DFT results

crystal, symmetry, method, result
CsCaCuBr4, #11, r2SCAN+rVV10, electron effective mass along a direction 11° from the reciprocal axis c* 0.33 m₀; electron m* (∥ b) 0.36 m₀; electron effective mass in a direction tilted 11 degrees from the a axis 0.40 m₀
Bi2(SO4)3, #15, DFT-r2SCAN, electron effective mass in a direction tilted 8 degrees from the a axis 0.74 m₀; electron m* (∥ b) 1.1 m₀; electron effective mass along a direction 8° from the reciprocal axis c* 3.1 m₀
TlInVBr6, #163, r2SCAN+U+rVV10, in-plane (ab) electron effective mass 1.8 m₀; electron effective mass along c 1.3 m₀
KNiPO4·H2O, Pmn21, r2SCAN+U, electron effective mass along c 23 m₀
RbMoO2(AsO4), #70, DFT-r2SCAN, electron effective mass along [100] 0.99 m₀; electron effective mass along c 2.0 m₀; electron m* (∥ b) 2.7 m₀
Cs2Y2NpS6, #12, r2SCAN+rVV10, electron effective mass along [100] 3.5 m₀; electron m* (∥ b) 5.0 m₀
Cs3PaSn2S6, #12, r2SCAN+rVV10, m_e* (8° from a*) 9.4 m₀; electron m* (∥ b) 14 m₀; electron mass 8° off the c-axis 17 m₀
CaAl2As2O7, #155, DFT-r2SCAN, in-plane (ab) electron effective mass 0.92 m₀; electron effective mass along c 34 m₀
SnGe6Se8, R-3, r2SCAN+rVV10, in-plane (ab) electron effective mass 0.51 m₀; electron effective mass along c 4.0 m₀
CuPO3F·2H2O, #14, r2SCAN+rVV10, electron effective mass along c 15 m₀; electron m* (∥ b) 22 m₀
mullite-type Al5O6(BO3), -, DFT-r2SCAN, electron effective mass along c 0.48 m₀; electron m* (∥ b) 0.50 m₀; electron effective mass along [100] 0.52 m₀
Tl2MgBrCl3, #71, r2SCAN+rVV10, electron effective mass along [100] 0.34 m₀; electron m* (∥ b) 0.53 m₀; electron effective mass along c 45 m₀
SrMgAsF, #129, DFT-r2SCAN, in-plane (ab) electron effective mass 0.32 m₀; electron effective mass along c 0.91 m₀
C9H13N4NdO9, #2, r2SCAN+rVV10, electron effective mass along [100] 3.3 m₀
Mg2WO5, Cmcm, DFT-r2SCAN, electron effective mass along [100] 0.85 m₀; electron m* (∥ b) 2.2 m₀; electron effective mass along c 2.5 m₀
YCuSnSeS2, Cmcm, DFT-r2SCAN, electron effective mass along [100] 0.41 m₀; electron m* (∥ b) 0.54 m₀; electron effective mass along c 1.0 m₀
LiLa5Si4ON10, #1, DFT-r2SCAN, m_e* at 9° from [101] 0.82 m₀; m_e* at 18° from [11−1] 2.2 m₀; electron effective mass at 26° from the normal to the ac plane 3.7 m₀
Fe5O4F8, #65, r2SCAN+U, electron effective mass along c 1.0 m₀; electron effective mass along [100] 1.3 m₀; electron m* (∥ b) 24 m₀
Ca2LuTaO6, #14, DFT-r2SCAN, electron m* (∥ b) 1.0 m₀; electron effective mass along a direction 13° from the reciprocal axis c* 1.0 m₀; electron effective mass in a direction tilted 13 degrees from the a axis 1.3 m₀
C16H26N2O7, #1, r2SCAN+rVV10, m_e* (2° from a*) 9.3 m₀; electron effective mass at 2° from the b axis 43 m₀
C9H11Cd2NO13, P-1, r2SCAN+rVV10, electron effective mass along [100] 2.5 m₀
C5H8S2, #14, r2SCAN+rVV10, m_e* at 11° from [10−1] 2.4 m₀; electron m* (∥ b) 2.7 m₀; m_e* at 10° from [101] 6.5 m₀
ZnCm2TiO6, P21/c, DFT-r2SCAN, electron m* (∥ b) 2.3 m₀; electron mass 4° off the c-axis 6.0 m₀; m_e* (4° from a*) 41 m₀
YVNi2Sn2, Pmn21, DFT-r2SCAN, electron effective mass along c 0.80 m₀; electron effective mass along [100] 1.3 m₀; electron m* (∥ b) 3.7 m₀
C12H9F6N4P, P21, r2SCAN+rVV10, electron m* (∥ b) 2.9 m₀; electron mass 4° off the c-axis 5.1 m₀; m_e* (4° from a*) 10 m₀
Tl3La3HfS8, R-3m, r2SCAN+rVV10, in-plane (ab) electron effective mass 0.51 m₀; electron effective mass along c 3.5 m₀
CrF3, R-3c, r2SCAN+U, in-plane (ab) electron effective mass 1.9 m₀; electron effective mass along c 1.6 m₀
C11H19ClN2Pd, #2, r2SCAN+rVV10, m_e* at 7° from [1−10] 2.2 m₀; m_e* at 3° from [110] 4.7 m₀
CaMgS2, #166, DFT-r2SCAN, in-plane (ab) electron effective mass 0.46 m₀; electron effective mass along c 0.48 m₀
CsLiCeSe3, #11, r2SCAN+rVV10, electron m* (∥ b) 30 m₀
C6H9N15O4, P-1, r2SCAN+rVV10, electron effective mass at 16° from the normal to the ac plane 9.9 m₀
ordered Hg0.2Cd0.8Te, #160, r2SCAN+rVV10, in-plane (ab) electron effective mass 0.065 m₀; electron effective mass along c 0.087 m₀